Simulation summary

Compound  Symmetry  Case  Method  Remark  Result
gas-phase dissociative ionization e⁻ + NbCl5(NCMe) → NbCl4(NCMe)⁺ + Cl + 2 e⁻  -  NCMe: acetonitrile  ωB97M-V//ωB97X-D3(BJ)  not checked against measurements  thermochemical threshold energy at 0 K 9.91 eV
m-hafnium oxide  -  defect pair of substitutional scandium on the hafnium site and an interstitial copper atom, net spin moment: 1 μB for charge -1, 0 μB for charge -2  HISS  one charge is never the lowest (negative U); the host also self-traps holes; such values missed their lab check  emission width at 0 K (hole capture at charge -2) 0.52 eV
wurtzite-structure AlN containing 16.7 at.% gallium and 16.7 at.% lanthanum relative to total cations  -  zero pressure, single Al32Ga8La8N48 SQS realization, uniform (no nucleation or domain walls) switching through the layered hexagonal structure  r2SCAN+rVV10  -  mean travel of the anions relative to the cations 1.231 Å; effective charge of an anion over its travel -2.96 e
ordered Hf0.5Zr0.5O2  Pc, #7  defect pair of substitutional tungsten on the hafnium site and a vacancy on the zirconium sublattice, polar orthorhombic phase, Hf and Zr in alternate (001) planes, charge -1, spin 1/2, about C1 symmetry, nucleus: Hf with 7 O at 2.01 to 2.29 Å, 4.18 Å from the atom with the most spin  HSE  this charge is never the stable one; the isotropic part lacks core polarization  isotropic ¹⁷⁷Hf hyperfine coupling a 17.6 MHz; axial ¹⁷⁷Hf hyperfine coupling b (A∥ = a + 2b) 2.80 MHz
elementary step SiH4* → SiH3* + H* on F-covered Rh(111) with 11.9 preadsorbed F atoms per nm²  -  slab cell with a surface area of 1.01 nm²  rev-vdW-DF2  this method missed its lab check on clean surfaces' barriers  energy of the transition state relative to the gas-phase reactant -0.24 eV
3C-silicon carbide  F-43m, #216  substitutional cobalt on the silicon site, 3C polytype, charge -1, spin 2, about D2d symmetry, nucleus: Si with 4 C at 1.85 to 1.89 Å, 3.08 Å from the atom with the most spin, mean of 8 alike  DD-PBE0 on HSE06 geometries  -  net spin on the atom (in its Voronoi cell) 0.017 electrons
interstitial O near the interfaces of the Hf0.5Zr0.5O2/SiO2 stack on Si(001)  -  1.9 Å into the amorphous Hf0.5Zr0.5O2 from interface 3, the second interface of SiO2 with Hf0.5Zr0.5O2, bonded to 1 Hf + 1 O + 1 Zr at charge 0, bonded to 1 Hf + 1 Zr at charge -2, Fermi level at the VBM of Si, against O2 molecules  HSE  one site in one model; not converged with the cell's size; not checked against measurements  formation energy (charge 0) 0.76 eV
interfacial N dangling bond backed by two Ga and one Al, with F added, in Si3N4 on the polar faces of Al0.25Ga0.75N  -  N-face Al0.25Ga0.75N(000-1)/Si3N4, interface no. 2, 1.1 Å on the Al0.25Ga0.75N side  r²SCAN  one site in one model; a lower structure may be missing; the passivant doesn't stay bonded at the defect; the defect moves or rebonds away from this site; the same calculation in HSE06 missed its lab check  transition level above valence band of Al0.25Ga0.75N (0/-1) 1.20 eV; transition level above valence band of Al0.25Ga0.75N (-1/-2) 1.50 eV